Simulation summary

Task: estimate the r2SCAN result for monoclinic HPRbS₃ (space group C2/m).
Answer: energy separation ΔE to the next valence band 0.22 eV